Relaxed structures from a DFT study of C on Si's site near the interface of SiO2 on Si(001) (model 3)

They can include metastable forms and reference structures, such as a clean host or a free molecule. Learned potentials proposed many of the starting structures, and made any amorphous part.

A periodic cell (CH6O69Si132), relaxed in HSE06:
208
Lattice="10.8886 0 0 0 10.8886 0 0.5359 0.1607 30.0152" pbc="T T T"
O 2.904 8.237 0.091
O 8.238 2.629 0.165
Si 4.027 9.387 0.529
Si 4.448 4.053 0.627
Si 1.761 7.123 0.556
Si 1.307 1.282 0.682
Si 7.167 1.469 0.694
Si 9.182 9.075 0.718
Si 9.355 3.707 0.768
Si 7.487 7.361 0.751
Si 2.876 5.412 1.807
Si 2.865 0.034 1.921
Si 8.319 5.479 1.938
Si 0.147 8.187 1.919
Si 5.615 8.23 1.887
Si 8.307 10.824 2.038
Si 10.914 2.607 2.111
Si 5.691 2.721 2.056
Si 4.257 6.776 3.215
Si 4.231 1.365 3.32
Si 1.491 4.085 3.253
Si 9.745 6.763 3.316
Si 1.488 9.561 3.299
Si 6.993 4.14 3.381
Si 6.865 9.559 3.375
Si 9.631 1.255 3.467
Si 2.851 2.738 4.648
Si 2.874 8.147 4.596
Si 8.305 8.148 4.637
Si 5.549 0.025 4.739
Si 8.31 2.723 4.731
Si 0.183 5.422 4.694
Si 5.572 5.467 4.685
Si 0.158 10.839 4.761
Si 4.209 4.096 6.032
Si 1.535 6.81 6.024
Si 6.95 6.815 6.042
Si 4.189 9.506 6.033
Si 1.506 1.372 6.05
Si 6.927 1.385 6.08
Si 9.699 4.068 6.063
Si 9.646 9.486 6.062
Si 0.148 2.71 7.434
Si 5.567 2.748 7.413
Si 8.313 5.435 7.391
Si 2.869 5.455 7.413
Si 0.142 8.14 7.394
Si 5.574 8.175 7.402
Si 2.847 10.881 7.4
Si 8.299 10.888 7.412
Si 4.205 1.373 8.745
Si 9.656 1.356 8.795
Si 1.511 4.081 8.773
Si 6.948 4.093 8.773
Si 4.227 6.816 8.789
Si 9.677 6.783 8.756
Si 1.478 9.522 8.762
Si 6.919 9.546 8.772
Si 2.876 2.726 10.132
Si 11.03 5.426 10.124
Si 5.6 5.453 10.14
Si 8.293 8.15 10.082
Si 2.843 8.184 10.14
Si 5.551 10.931 10.119
Si 11.02 10.873 10.142
Si 8.288 2.728 10.157
Si 1.518 1.354 11.48
Si 6.875 1.397 11.519
Si 4.246 4.087 11.502
Si 9.674 4.091 11.509
Si 1.5 6.777 11.491
Si 6.962 6.819 11.497
Si 9.623 9.495 11.457
Si 4.189 9.59 11.488
Si 11.058 2.711 12.819
Si 10.955 8.097 12.804
Si 5.578 8.226 12.782
Si 8.214 10.839 12.779
Si 2.911 5.452 12.858
Si 8.318 5.458 12.885
Si 2.849 10.929 12.916
Si 5.555 2.775 12.959
Si 9.601 1.316 14.03
Si 1.425 9.45 14.104
Si 1.559 4.057 14.189
Si 4.282 6.894 14.175
Si 6.877 9.529 14.232
Si 6.96 4.17 14.309
Si 9.647 6.802 14.301
Si 4.191 1.413 14.361
Si 10.866 10.756 15.367
Si 8.37 2.679 15.478
Si 11.096 5.396 15.539
Si 2.811 8.177 15.485
Si 5.759 5.766 15.635
Si 8.229 8.186 15.63
Si 3.022 2.975 15.74
Si 5.573 10.907 15.658
O 1.015 0.867 16.144
Si 10.086 3.667 16.73
Si 4.206 4.631 16.841
Si 1.778 6.564 16.85
Si 7.261 1.174 16.897
Si 3.991 9.627 16.866
Si 9.374 9.757 16.871
Si 0.783 2.03 17.244
O 2.301 2.618 17.223
Si 6.887 7.139 17.271
O 3.002 5.616 17.387
O 8.334 10.921 17.402
H 3.072 10.566 17.565
O 5.017 4.031 18.12
H 9.644 4.082 18.072
O 6.771 2.048 18.187
O 1.045 7.207 18.151
O 9.98 9.002 18.195
Si 5.338 8.541 18.396
O 11.143 1.307 18.59
Si 6.306 3.436 18.877
Si 10.611 7.695 18.925
O 7.537 4.498 18.953
O 9.544 6.467 18.967
Si 7.972 6.06 19.175
O 5.927 9.838 19.235
O 4.75 7.529 19.559
Si 10.91 1.269 20.183
O 5.828 3.134 20.371
O 11.072 8.152 20.405
O 9.336 1.212 20.61
O 0.689 2.609 20.748
Si 5.637 10.407 20.728
O 0.7 10.787 20.732
O 4.672 0.807 20.804
O 7.735 6.379 20.77
O 3.274 2.968 21.113
Si 4.559 7.678 21.169
Si 4.744 2.356 21.268
O 7.045 10.863 21.336
O 1.6 4.972 21.443
Si 10.945 9.443 21.368
O 3.042 7.269 21.538
Si 1.794 3.359 21.638
O 4.909 9.216 21.556
O 9.362 9.691 21.611
Si 8.587 0.218 21.662
O 5.533 6.715 22.017
Si 7.042 6.186 22.234
Si 2.31 6.09 22.367
O 7.039 4.625 22.692
O 5.307 2.543 22.776
O 0.786 9.177 22.773
O 8.668 0.817 23.147
O 1.512 2.866 23.147
O 3.441 5.266 23.18
O 1.273 6.71 23.433
O 7.711 7.064 23.435
Si 6.272 3.532 23.624
H 1.97 3.273 23.885
Si 0.659 8.105 23.971
O 10.009 7.887 24.35
O 7.286 2.604 24.469
Si 8.106 1.213 24.595
O 5.369 4.362 24.68
Si 3.96 5.134 24.688
Si 8.571 7.344 24.791
O 7.161 10.912 25.196
O 4.136 6.602 25.318
O 1.443 8.635 25.259
O 2.823 4.231 25.416
O 9.42 1.451 25.505
O 8.744 5.915 25.556
O 7.944 8.473 25.804
O 5.453 8.859 25.969
H 2.98 10.509 25.957
O 0.907 2.61 26.226
Si 6.861 9.648 26.174
Si 4.581 7.598 26.514
Si 2.211 9.373 26.471
Si 10.261 2.225 26.635
Si 2.196 3.468 26.692
O 9.482 3.627 26.907
Si 9.087 5.204 26.968
O 3.231 8.263 27.121
O 3.348 2.498 27.293
O 5.572 3.928 27.474
O 5.43 6.654 27.539
O 1.129 9.93 27.542
O 10.37 5.995 27.6
O 6.885 10.255 27.716
O 1.778 4.598 27.762
O 5.562 1.225 27.859
O 10.389 1.172 27.87
O 7.75 5.348 27.87
Si 4.764 2.642 28.065
Si 6.158 5.314 28.113
C 6.155 0.188 28.58
Si 0.671 5.456 28.568
Si 11.06 10.743 28.555
O 9.954 9.721 29.161
O 5.15 10.315 29.181
O 1.463 6.664 29.29
H 7.73 7.29 29.335
O 7.043 0.694 29.508
O 4.491 3.015 29.615
O 10.832 4.447 29.588
H 2.37 2.384 29.703
O 5.862 5.253 29.71
O 1 0.316 29.859

A periodic cell (CH6O69Si132, charge -1, net moment 1 μB), relaxed in HSE06:
208
Lattice="10.8886 0 0 0 10.8886 0 0.5359 0.1607 30.0152" pbc="T T T"
Si 3.922 9.561 -0.001
O 8.295 2.846 0.175
Si 6.969 1.907 0.49
Si 1.7 7.244 0.46
Si 1.275 1.327 0.595
Si 4.373 4.149 0.66
O 5.171 8.868 0.738
Si 9.139 9.119 0.699
Si 9.475 3.793 0.8
Si 7.627 7.271 0.811
Si 2.946 0.127 1.692
Si 8.106 0.084 1.769
Si 2.833 5.55 1.776
Si 0.135 8.292 1.897
Si 8.467 5.493 2.034
Si 5.827 8.096 2.013
Si 0.08 2.631 2.106
Si 5.682 2.936 2.138
Si 4.258 1.418 3.23
Si 1.512 4.153 3.232
Si 4.253 6.808 3.233
Si 1.569 9.665 3.173
Si 9.54 1.273 3.316
Si 7.043 4.249 3.448
Si 9.822 6.86 3.36
Si 6.937 9.65 3.354
Si 2.874 2.774 4.596
Si 2.887 8.235 4.556
Si 8.358 8.238 4.642
Si 0.146 10.902 4.626
Si 5.558 0.082 4.689
Si 8.332 2.749 4.706
Si 0.222 5.467 4.707
Si 5.585 5.541 4.72
Si 1.48 1.425 5.976
Si 4.229 4.119 6.017
Si 9.71 4.107 6.044
Si 1.573 6.871 6.006
Si 6.965 6.908 6.039
Si 4.203 9.57 6.005
Si 9.71 9.555 6.037
Si 6.936 1.425 6.054
Si 2.827 0.044 7.349
Si 8.319 0.041 7.383
Si 0.156 2.75 7.412
Si 5.579 2.776 7.402
Si 2.892 5.494 7.392
Si 8.313 5.479 7.365
Si 0.167 8.181 7.38
Si 5.576 8.241 7.397
Si 4.197 1.403 8.718
Si 9.684 6.819 8.733
Si 1.493 9.561 8.746
Si 9.662 1.394 8.778
Si 1.521 4.12 8.751
Si 6.954 4.129 8.758
Si 4.241 6.852 8.777
Si 6.936 9.593 8.759
Si 5.545 0.071 10.101
Si 2.874 2.753 10.115
Si 8.286 2.755 10.145
Si 5.602 5.477 10.132
Si 11.029 5.453 10.107
Si 2.845 8.21 10.129
Si 8.294 8.174 10.067
Si 11.018 10.898 10.126
Si 9.622 9.514 11.448
Si 1.516 1.375 11.465
Si 6.867 1.418 11.511
Si 4.242 4.105 11.493
Si 9.673 4.112 11.496
Si 1.495 6.798 11.482
Si 6.964 6.838 11.487
Si 4.192 9.608 11.479
Si 11.047 2.718 12.809
Si 10.944 8.109 12.803
Si 5.569 8.233 12.776
Si 8.204 10.848 12.774
Si 2.899 5.46 12.852
Si 8.309 5.466 12.876
Si 2.84 10.94 12.905
Si 5.538 2.782 12.957
Si 9.595 1.32 14.03
Si 1.417 9.462 14.103
Si 1.547 4.054 14.184
Si 4.27 6.898 14.171
Si 6.867 9.527 14.229
Si 6.949 4.17 14.3
Si 9.633 6.804 14.299
Si 4.172 1.412 14.366
Si 10.839 10.742 15.377
Si 8.349 2.672 15.477
Si 11.075 5.382 15.531
Si 2.794 8.175 15.483
Si 5.733 5.746 15.631
Si 8.192 8.161 15.639
Si 5.553 10.893 15.657
Si 2.98 2.956 15.758
O 0.965 0.83 16.21
Si 10.059 3.658 16.734
Si 4.177 4.612 16.839
Si 1.754 6.552 16.836
Si 7.238 1.157 16.892
Si 3.982 9.606 16.88
Si 9.34 9.729 16.871
O 2.251 2.603 17.241
Si 0.731 2.009 17.292
Si 6.854 7.099 17.286
O 2.981 5.611 17.379
O 8.313 10.907 17.399
H 3.065 10.55 17.576
O 4.986 4.015 18.119
H 9.603 4.095 18.064
O 1.006 7.183 18.135
O 6.733 2.021 18.183
O 9.946 8.973 18.197
Si 5.302 8.489 18.42
O 11.068 1.307 18.644
Si 6.257 3.397 18.889
Si 10.575 7.659 18.92
O 7.495 4.452 18.978
O 9.505 6.433 18.962
Si 7.939 6.012 19.199
O 5.902 9.77 19.273
O 4.697 7.47 19.569
Si 10.851 1.211 20.245
O 5.753 3.071 20.367
O 11.047 8.09 20.4
O 9.29 1.145 20.722
O 0.648 10.713 20.745
O 4.638 0.727 20.832
O 0.64 2.534 20.821
O 7.722 6.311 20.797
Si 5.6 10.325 20.772
O 3.222 2.873 21.169
Si 4.521 7.584 21.189
Si 4.703 2.28 21.297
Si 10.906 9.363 21.386
O 7.003 10.781 21.39
O 1.535 4.886 21.485
O 3.011 7.162 21.569
O 4.872 9.121 21.583
O 9.319 9.591 21.618
Si 1.75 3.278 21.714
Si 8.543 11.001 21.747
O 5.503 6.602 22.005
Si 7.016 6.092 22.26
Si 2.272 5.991 22.41
O 7.037 4.525 22.706
O 5.304 2.458 22.786
O 0.742 9.085 22.788
O 1.463 2.775 23.213
O 3.391 5.108 23.173
O 8.607 0.609 23.267
O 1.248 6.636 23.475
O 7.655 6.983 23.46
Si 6.272 3.433 23.653
H 1.921 3.138 23.98
Si 0.605 8.026 24.005
O 9.946 7.813 24.358
O 7.266 2.479 24.493
Si 8.087 1.095 24.713
O 5.368 4.287 24.682
Si 3.903 4.953 24.691
Si 8.516 7.253 24.826
O 3.955 6.437 25.291
O 1.361 8.582 25.294
O 2.824 3.99 25.398
O 7.146 10.829 25.406
O 9.436 1.407 25.544
O 8.716 5.813 25.55
O 5.378 8.63 25.708
O 7.872 8.358 25.856
H 2.975 10.428 25.882
Si 6.694 9.464 26.195
O 0.963 2.505 26.386
Si 4.517 7.436 26.423
Si 2.21 9.321 26.458
Si 10.288 2.171 26.693
Si 2.293 3.369 26.817
O 9.506 3.578 26.935
Si 9.071 5.143 26.988
O 3.232 8.192 27.072
O 5.399 6.49 27.414
O 3.459 2.559 27.506
O 5.648 3.734 27.579
O 10.344 5.974 27.577
O 1.188 9.933 27.56
O 1.794 4.652 27.685
O 6.329 9.857 27.771
O 10.333 1.099 27.917
O 7.74 5.311 27.882
O 4.859 0.75 27.97
Si 6.137 5.183 28.096
Si 4.973 2.42 28.393
Si 0.698 5.489 28.509
C 5.29 10.482 28.47
Si 11.064 10.691 28.568
O 9.974 9.621 29.115
O 6.556 1.988 29.212
O 1.438 6.745 29.202
H 7.716 7.181 29.443
H 2.181 2.383 29.513
O 10.936 4.527 29.616
O 5.804 5.281 29.689
O 4.319 3.077 29.786
O 0.937 0.273 29.913
O 3.292 8.536 29.916

A periodic cell (CH6O69Si132, charge -2), relaxed in HSE06:
208
Lattice="10.8886 0 0 0 10.8886 0 0.5359 0.1607 30.0152" pbc="T T T"
O 8.099 2.894 0.07
Si 3.877 9.488 0.078
Si 6.784 1.963 0.471
Si 1.643 7.26 0.54
Si 1.276 1.339 0.626
Si 9.342 3.783 0.736
Si 9.11 9.18 0.744
Si 4.411 4.504 0.813
O 5.174 8.923 0.808
Si 7.608 7.341 0.874
Si 2.922 0.134 1.741
Si 8.024 0.141 1.765
Si 2.796 5.711 1.938
Si 0.089 8.343 1.939
Si 8.437 5.511 2.024
Si 10.887 2.662 2.058
Si 5.821 8.153 2.112
Si 5.6 3.03 2.157
Si 1.456 4.175 3.238
Si 1.54 9.686 3.226
Si 9.481 1.324 3.319
Si 4.221 1.461 3.259
Si 4.237 6.918 3.362
Si 9.791 6.874 3.378
Si 6.924 9.718 3.412
Si 7.026 4.284 3.473
Si 0.086 0.049 4.629
Si 2.817 2.809 4.605
Si 2.861 8.313 4.642
Si 5.53 0.141 4.723
Si 8.306 2.788 4.726
Si 0.197 5.493 4.726
Si 8.341 8.266 4.651
Si 5.568 5.569 4.756
Si 1.436 1.453 5.986
Si 4.191 4.145 6.028
Si 1.551 6.897 6.035
Si 6.918 1.468 6.084
Si 9.69 4.133 6.066
Si 6.952 6.944 6.065
Si 4.182 9.636 6.061
Si 9.68 9.574 6.056
Si 2.792 0.087 7.365
Si 8.297 0.061 7.381
Si 5.543 2.813 7.402
Si 11.017 2.774 7.418
Si 2.87 5.514 7.397
Si 8.297 5.506 7.367
Si 0.136 8.206 7.381
Si 5.554 8.276 7.405
Si 4.17 1.438 8.723
Si 9.664 6.841 8.737
Si 1.47 9.578 8.743
Si 9.636 1.413 8.778
Si 1.502 4.138 8.754
Si 6.933 4.153 8.751
Si 4.218 6.877 8.776
Si 6.921 9.617 8.767
Si 8.278 8.194 10.046
Si 5.516 0.092 10.079
Si 2.854 2.78 10.102
Si 8.259 2.773 10.118
Si 5.583 5.496 10.108
Si 11.009 5.468 10.087
Si 2.822 8.23 10.105
Si 10.99 10.907 10.103
Si 1.499 1.383 11.433
Si 9.607 9.522 11.432
Si 6.848 1.433 11.491
Si 4.231 4.119 11.469
Si 9.654 4.119 11.467
Si 1.482 6.811 11.462
Si 6.951 6.851 11.461
Si 4.169 9.623 11.453
Si 5.55 8.242 12.727
Si 8.192 10.856 12.737
Si 11.029 2.724 12.759
Si 2.888 5.467 12.812
Si 8.292 5.471 12.831
Si 10.93 8.12 12.77
Si 5.516 2.789 12.92
Si 2.821 10.946 12.864
Si 9.594 1.319 13.995
Si 1.54 4.047 14.13
Si 4.259 6.907 14.128
Si 1.407 9.47 14.072
Si 6.848 9.527 14.183
Si 4.151 1.414 14.325
Si 6.94 4.165 14.255
Si 9.619 6.801 14.255
Si 10.816 10.728 15.343
Si 8.336 2.665 15.427
Si 2.79 8.18 15.442
Si 11.066 5.373 15.471
Si 5.715 5.73 15.576
Si 8.164 8.145 15.587
Si 5.537 10.889 15.61
Si 2.96 2.952 15.707
O 0.913 0.767 16.269
Si 10.043 3.654 16.681
Si 7.226 1.144 16.837
Si 4.162 4.601 16.79
Si 1.749 6.541 16.768
Si 9.309 9.705 16.816
Si 3.987 9.596 16.856
O 2.23 2.593 17.195
Si 6.838 7.068 17.234
Si 0.709 2.011 17.273
O 2.972 5.604 17.34
O 8.299 10.895 17.366
H 3.082 10.528 17.584
H 9.592 4.093 18.013
O 6.71 1.991 18.146
O 4.961 4.001 18.089
O 0.997 7.168 18.074
O 9.923 8.957 18.159
Si 5.304 8.45 18.386
O 11.084 1.393 18.691
Si 6.231 3.367 18.84
Si 10.563 7.633 18.848
O 9.498 6.403 18.912
O 7.473 4.416 18.958
Si 7.931 5.979 19.132
O 5.943 9.691 19.286
O 4.678 7.434 19.546
Si 10.861 1.179 20.265
O 5.729 3.027 20.328
O 11.053 8.036 20.341
O 0.655 10.657 20.706
O 4.68 0.649 20.839
O 9.299 1.086 20.751
O 7.746 6.264 20.753
Si 5.637 10.241 20.776
O 0.641 2.443 20.976
O 3.247 2.765 21.247
Si 4.541 7.512 21.161
Si 4.745 2.202 21.289
Si 10.93 9.294 21.333
O 7.026 10.699 21.437
O 1.599 4.788 21.577
O 3.046 7.076 21.595
O 4.905 9.038 21.594
O 9.348 9.515 21.611
Si 1.789 3.18 21.809
Si 8.572 10.92 21.76
O 5.518 6.502 21.959
Si 7.04 6.016 22.197
Si 2.332 5.917 22.466
O 7.09 4.453 22.666
O 0.787 9.005 22.731
O 5.387 2.377 22.769
O 8.672 0.493 23.297
O 1.543 2.712 23.333
O 3.447 5.077 23.287
O 7.655 6.899 23.423
O 1.3 6.575 23.515
Si 6.351 3.358 23.623
Si 0.62 7.972 23.961
H 2.051 3.079 24.062
O 9.954 7.742 24.26
O 7.358 2.419 24.473
Si 8.202 1.056 24.726
O 5.465 4.193 24.688
Si 4.025 4.897 24.772
Si 8.543 7.174 24.757
O 1.309 8.542 25.282
O 4.129 6.357 25.419
O 9.569 1.429 25.512
O 2.97 3.932 25.531
O 8.761 5.756 25.522
O 7.294 10.814 25.517
O 5.423 8.688 25.634
H 2.863 10.443 25.736
O 7.916 8.278 25.796
Si 6.788 9.405 26.171
Si 4.587 7.522 26.425
Si 2.172 9.338 26.395
O 1.08 2.46 26.521
Si 10.36 2.169 26.722
Si 2.409 3.323 26.931
O 9.557 3.573 26.938
Si 9.166 5.158 26.977
O 3.251 8.246 26.991
O 10.511 5.946 27.459
O 5.543 6.805 27.536
O 1.166 9.928 27.521
O 3.667 2.508 27.6
O 5.647 4.149 27.648
O 4.588 10.863 27.579
O 1.918 4.572 27.833
O 6.418 9.605 27.821
O 10.318 1.089 27.929
O 7.88 5.453 27.927
Si 6.285 5.527 28.233
C 5.214 10.117 28.279
Si 4.958 2.965 28.53
Si 0.741 5.44 28.536
Si 11.075 10.682 28.572
O 9.985 9.635 29.145
O 6.21 2.047 29.161
O 1.436 6.677 29.285
O 10.798 4.485 29.517
H 7.7 7.36 29.487
H 2.268 2.402 29.578
O 4.204 3.622 29.798
O 5.962 5.54 29.828
O 1.008 0.288 29.86
O 3.267 8.491 29.905

A periodic cell (H6O69Si133), relaxed in r2SCAN:
208
Lattice="10.8886 0 0 0 10.8886 0 0.5359 0.1607 30.0152" pbc="T T T"
O 8.297 2.601 0.188
Si 3.831 9.582 0.186
Si 1.692 7.189 0.497
Si 4.396 4.117 0.635
Si 1.27 1.306 0.695
Si 7.183 1.491 0.744
Si 9.187 9.065 0.727
Si 9.437 3.662 0.77
Si 7.624 7.246 0.794
O 5.151 8.912 0.842
Si 2.848 5.48 1.798
Si 2.86 0.071 1.872
Si 0.151 8.214 1.943
Si 5.699 2.78 2.043
Si 8.437 5.408 1.975
Si 5.847 8.059 2.058
Si 8.307 10.805 2.067
Si 0.053 2.602 2.163
Si 4.266 1.368 3.286
Si 1.522 4.102 3.268
Si 4.272 6.749 3.256
Si 1.532 9.572 3.29
Si 7.028 4.135 3.398
Si 9.8 6.758 3.356
Si 9.647 1.232 3.491
Si 6.955 9.533 3.486
Si 2.891 2.73 4.645
Si 2.907 8.157 4.612
Si 5.569 0.025 4.748
Si 0.223 5.414 4.734
Si 5.605 5.449 4.717
Si 8.383 8.122 4.719
Si 8.327 2.704 4.754
Si 0.198 10.83 4.775
Si 1.537 1.371 6.06
Si 6.946 1.371 6.107
Si 4.246 4.07 6.058
Si 9.719 4.056 6.083
Si 1.577 6.808 6.051
Si 6.977 6.801 6.08
Si 4.216 9.509 6.055
Si 9.713 9.476 6.112
Si 5.594 2.728 7.45
Si 2.906 5.441 7.433
Si 8.335 5.415 7.425
Si 0.191 8.124 7.442
Si 5.599 8.17 7.426
Si 2.869 10.877 7.422
Si 8.329 10.873 7.436
Si 0.174 2.699 7.451
Si 9.684 1.343 8.818
Si 4.226 1.357 8.777
Si 1.538 4.068 8.793
Si 6.974 4.075 8.809
Si 4.258 6.803 8.815
Si 9.703 6.766 8.786
Si 1.516 9.513 8.8
Si 6.948 9.532 8.799
Si 8.316 8.131 10.112
Si 5.573 10.911 10.146
Si 2.895 2.711 10.162
Si 8.315 2.708 10.188
Si 5.624 5.437 10.171
Si 11.054 5.404 10.151
Si 2.876 8.167 10.172
Si 11.043 10.858 10.171
Si 1.537 1.34 11.514
Si 6.895 1.379 11.543
Si 4.265 4.072 11.532
Si 9.699 4.07 11.542
Si 1.522 6.756 11.514
Si 6.986 6.798 11.53
Si 9.644 9.478 11.486
Si 4.218 9.57 11.523
Si 10.974 8.07 12.826
Si 5.599 8.202 12.818
Si 8.23 10.82 12.806
Si 11.076 2.689 12.862
Si 2.924 5.43 12.891
Si 8.34 5.434 12.919
Si 2.868 10.907 12.946
Si 5.576 2.755 12.985
Si 9.609 1.294 14.066
Si 1.441 9.42 14.125
Si 1.577 4.036 14.233
Si 4.292 6.873 14.206
Si 6.979 4.143 14.343
Si 9.673 6.777 14.332
Si 6.901 9.507 14.26
Si 4.21 1.396 14.387
Si 10.887 10.729 15.387
Si 8.384 2.656 15.529
Si 2.818 8.155 15.519
Si 11.111 5.374 15.589
Si 5.768 5.736 15.657
Si 8.265 8.17 15.653
Si 5.591 10.886 15.678
Si 3.043 2.948 15.78
O 1.059 0.866 16.108
Si 10.108 3.637 16.781
Si 7.272 1.136 16.931
Si 4.218 4.609 16.877
Si 1.792 6.546 16.897
Si 4.002 9.617 16.882
Si 9.405 9.738 16.911
Si 0.803 1.988 17.25
O 2.323 2.581 17.27
Si 6.905 7.113 17.269
O 3.017 5.595 17.434
O 8.349 10.89 17.444
H 3.092 10.554 17.6
H 9.695 4.024 18.143
O 6.759 1.986 18.229
O 5.017 3.997 18.158
O 1.065 7.184 18.209
O 9.992 8.978 18.244
Si 5.358 8.519 18.387
O 11.13 1.188 18.545
Si 6.31 3.388 18.9
O 7.552 4.441 18.941
O 9.547 6.423 18.973
Si 10.611 7.656 18.962
Si 7.969 6.012 19.156
O 5.961 9.801 19.247
O 4.734 7.499 19.527
Si 10.873 1.214 20.14
O 5.834 3.091 20.399
O 11.038 8.1 20.459
O 9.295 1.166 20.56
O 0.642 2.586 20.646
O 7.692 6.322 20.744
Si 5.616 10.378 20.728
O 0.667 10.754 20.742
O 4.632 0.769 20.767
O 3.232 2.951 20.996
Si 4.519 7.643 21.133
Si 4.688 2.322 21.233
O 1.543 4.946 21.373
Si 10.91 9.415 21.393
O 7.001 10.859 21.381
Si 1.752 3.329 21.544
O 2.99 7.248 21.48
O 4.881 9.175 21.541
O 9.325 9.673 21.635
Si 8.557 0.209 21.658
O 5.467 6.646 21.974
Si 6.97 6.101 22.187
Si 2.267 6.055 22.301
O 6.96 4.539 22.646
O 5.168 2.509 22.772
O 0.759 9.159 22.799
O 1.483 2.797 23.043
O 8.675 0.86 23.125
O 3.406 5.218 23.094
O 1.261 6.668 23.404
O 7.638 6.966 23.388
Si 6.168 3.484 23.601
H 1.94 3.189 23.794
Si 0.604 8.04 23.951
O 9.947 7.77 24.249
O 7.158 2.537 24.456
Si 8.017 1.168 24.561
Si 3.854 5.075 24.627
O 5.297 4.362 24.651
Si 8.521 7.227 24.722
O 7.098 10.801 25.06
O 2.709 4.122 25.276
O 3.912 6.524 25.323
O 1.301 8.555 25.297
O 8.703 5.814 25.51
O 9.251 1.412 25.572
O 5.371 8.735 25.632
O 7.893 8.354 25.722
H 2.777 10.565 25.756
Si 6.767 9.502 25.984
O 0.693 2.672 26.142
Si 4.463 7.611 26.384
Si 2.102 9.429 26.393
Si 1.963 3.56 26.593
Si 10.102 2.229 26.663
O 9.315 3.612 26.995
Si 8.921 5.189 26.988
O 3.215 8.415 27.038
O 3.011 2.634 27.39
O 5.236 4.091 27.422
O 1.553 4.828 27.496
O 5.311 6.782 27.498
O 1.086 10 27.517
O 6.628 10.024 27.529
O 10.106 6.039 27.726
O 5.193 1.367 27.781
O 7.534 5.351 27.787
O 10.321 1.2 27.905
Si 4.476 2.79 28.046
Si 5.957 5.406 28.071
Si 0.529 5.52 28.535
Si 11.017 10.773 28.566
Si 5.846 10.993 28.601
O 9.932 9.72 29.165
O 1.346 6.707 29.27
H 7.685 7.217 29.421
O 6.979 0.813 29.555
O 4.372 3.104 29.634
O 10.897 4.384 29.557
H 2.276 2.422 29.707
O 5.739 5.342 29.68
O 0.964 0.328 29.874
O 3.275 8.508 29.939
